Calculated properties

SnS-structured monolayer GeS, relaxed from an initially polar configuration at a biaxial strain of +1% by r2SCAN+rVV10 (remark: not checked against measurements) -> energy of the valence band top at the Gamma point measured from the vacuum level above -5.358 eV, conduction band edge at a fraction 0.77 of the path from Γ to Y with respect to the vacuum level above the slab -3.322 eV
single-layer WSe2 capped with one H-MoSTe layer (S-Mo-Te, Te outermost) in AbA-BaB stacking order, sites labeled bottom to top, uppercase for anions and lowercase for cations, strained to the same lattice parameter by rev-vdW-DF2 with spin-orbit coupling (remark: not checked against measurements) -> K-point valence band edge referenced to the upper vacuum level -3.776 eV, VBM weight on layer 1 from the bottom 99 %, VBM weight on layer 2 from the bottom 1 %, conduction band edge at a fraction 0.56 of the path from Γ to K with respect to the vacuum level above the slab -3.522 eV, layer-projected weight of the conduction band minimum (CBM) on layer 1 from the bottom 2 %, layer-projected weight of the conduction band minimum (CBM) on layer 2 from the bottom 98 %
5-layer stack of WS2 in AbA BcB CaC BcB AbA stacking, sites labeled bottom to top, uppercase for anions and lowercase for cations by HSE06 on r2SCAN+rVV10 geometries (remark: not checked against measurements) -> energy of the valence band top at the Gamma point measured from the vacuum level above -5.458 eV, VBM weight on layer 1 from the bottom 4 %, VBM weight on layer 2 from the bottom 25 %, VBM weight on layer 3 from the bottom 42 %, VBM weight on layer 4 from the bottom 25 %, VBM weight on layer 5 from the bottom 4 %
monolayer of PtS2 stacked on an identically oriented HfS2 monolayer in the AbC AbC arrangement, sites labeled bottom to top, uppercase for anions and lowercase for cations, strained to the same lattice parameter by LDA (remark: not checked against measurements) -> valence band edge referenced to the upper vacuum level -6.233 eV, conduction band minimum relative to the top vacuum level -5.638 eV
stack of α-In2Se3 (fourfold side down), α-In2Se3 (fourfold side down) and α-In2Se3 (fourfold side up) (bottom to top) in AbBcA CaAbC BaCcB stacking, sites labeled bottom to top, uppercase for anions and lowercase for cations by r2SCAN+rVV10 (remark: not checked against measurements; rough, as the gap is nearly or fully closed) -> VBM energy at 0.30 of the Γ→M path referenced to the vacuum level above -5.283 eV, VBM weight on layer 1 from the bottom 0.00 %, VBM weight on layer 2 from the bottom 60 %, VBM weight on layer 3 from the bottom 40 %, E_C(Γ) − E_vac,top -5.222 eV, layer-projected weight of the conduction band minimum (CBM) on layer 1 from the bottom 91 %
5L-WSe2 in the AbA/CaC/AcA/CaC/AbA stacking configuration, sites labeled bottom to top, uppercase for anions and lowercase for cations by LDA (remark: not checked against measurements) -> valence band edge referenced to the upper vacuum level -5.128 eV, conduction band minimum relative to the top vacuum level -4.177 eV
a 3-layer stack of MoS2 in AbA BaB AbA stacking, sites lettered from the bottom, anions in capitals by optB86b-vdW (remark: not checked against measurements) -> valence band edge referenced to the upper vacuum level -5.587 eV, conduction band minimum relative to the top vacuum level -4.492 eV
a bilayer of α-In2Se3-type In2S3 (fourfold side down) in AbBcA CbBaC stacking, sites lettered from the bottom, anions in capitals by LDA (remark: not checked against measurements; rough, as the gap is nearly or fully closed; a layer's own planes slip at some shifts, so it may keep its form only by symmetry) -> valence band edge referenced to the upper vacuum level -7.170 eV, conduction band minimum relative to the top vacuum level -7.210 eV
van der Waals stack of two identically oriented H-MoTe2 monolayers arranged as AbA BcB, 4 GPa out-of-plane compression, bottom-to-top site notation, anions capitalized by rev-vdW-DF2 with spin-orbit coupling (remark: not checked against measurements) -> energy of the valence band top at the Gamma point measured from the vacuum level above -4.695 eV, VBM weight on layer 1 from the bottom 47 %, VBM weight on layer 2 from the bottom 53 %, E_C(K) − E_vac,top -4.106 eV, layer-projected weight of the conduction band minimum (CBM) on layer 1 from the bottom 100 %, layer-projected weight of the conduction band minimum (CBM) on layer 2 from the bottom 0.00 %
AbA BcB-stacked MoSe2 bilayer at 0° twist, with +1% biaxial strain applied, stacking notation starts at the bottom, capitals mark anions by r2SCAN+rVV10 (remark: not checked against measurements) -> energy of the valence band top at the Gamma point measured from the vacuum level above -5.340 eV, VBM weight on layer 1 from the bottom 47 %, VBM weight on layer 2 from the bottom 53 %, E_C(K) − E_vac,top -4.202 eV, layer-projected weight of the conduction band minimum (CBM) on layer 1 from the bottom 100 %, layer-projected weight of the conduction band minimum (CBM) on layer 2 from the bottom 0.00 %
3-layer stack of MoSi2N4 in AbBcBbA BcCaCcB AbBcBbA stacking, sites labeled bottom to top, uppercase for anions and lowercase for cations by HSE06 on r2SCAN+rVV10 geometries (remark: not checked against measurements) -> energy of the valence band top at the Gamma point measured from the vacuum level above -5.853 eV, VBM weight on layer 1 from the bottom 42 %, VBM weight on layer 2 from the bottom 16 %, VBM weight on layer 3 from the bottom 42 %, E_C(K) − E_vac,top -3.619 eV, layer-projected weight of the conduction band minimum (CBM) on layer 1 from the bottom 0.00 %
5-layer stack of BN in Ab Bc Ab Ca Ac stacking, sites labeled bottom to top, uppercase for anions and lowercase for cations by rev-vdW-DF2 (remark: not checked against measurements) -> valence band edge referenced to the upper vacuum level -6.040 eV, conduction band minimum relative to the top vacuum level -1.912 eV